DFT results

Calculations on Rb2SbBrCl4 in C2 with DD-RSH-CAM with spin-orbit coupling yield a theoretical bandgap energy of 3.1 eV. Calculations on PdCoF4 in I41md with r²SCAN+U yield a maximum local magnetic moment of 2.64 μB, a saturation magnetic polarisation Js of 0.00 T and a lowest energy among non-FM spin configurations, referenced to FM of -42 meV per magnetic atom. Calculations on rubidium nickel fluoride in P63/mmc with r²SCAN+U yield a maximum local magnetic moment of 1.74 μB, a saturation magnetic polarisation Js of 0.00 T and a lowest energy among non-FM spin configurations, referenced to FM of -33 meV per magnetic atom. As measured, RbNiF3 (6H, P63/mmc) has a saturation moment per atom of 0.152 μB. Calculations on LiFeS2 in I-42d with r²SCAN+rVV10 yield a magnetic moment per atom of 0.0 μ_B/atom.